Simulation summary

At the r2SCAN meta-GGA level, an In atom (neighbours O at 2.07, 2.13, 2.20 and 2.41 Å; nearest metal In at 3.06 Å; 1.82 Å from the defect) with the most spin in its sphere at an O vacancy (charge +1; the missing O was bonded to 3 In and 1 Zn; nearest metals In at 1.8 Å, In at 2.2 Å, Zn at 2.2 Å, In at 2.8 Å and In at 3.6 Å) in amorphous In-Zn-O with In:Zn = 2:1 (remark: not checked against measurements; a learned potential made the glass; it may ionize in a larger cell; this method's Ga and In couplings were 30 to 70% too small in two measured radicals; the isotropic part lacks core polarization; this form is never the stable one in HSE06) shows a ¹¹⁵In Fermi contact hyperfine coupling of 3622 MHz, a smallest-magnitude principal value of the ¹¹⁵In hyperfine tensor of 3559 MHz, a ¹¹⁵In A-tensor principal value (middle by absolute value) of 3563 MHz and a ¹¹⁵In hyperfine interaction along the principal axis of strongest coupling of 3744 MHz. According to HSE06 on r²SCAN geometries, a Ga atom (bonded to 4 O at 1.83 to 1.86 Å) in InGaZnO$_{4}$ (amorphous, low density, 4.75 g/cm³) (defect-free, quenched sample 7) (remark: such values missed their lab check; a learned potential made the glass) has a nuclear quadrupole coupling constant C_Q of ⁷¹Ga of 9.6 MHz.